Calculated properties

compound & space group & case & theory & remark & barrier to splitting gaseous H2 in r2SCAN [eV] \\
\hline
Pt$_{2}$Rh$_{5}$ & R$\bar{3}$m & (0001) slab & r2SCAN & on (0001), nearest to Pt & 0.05 \\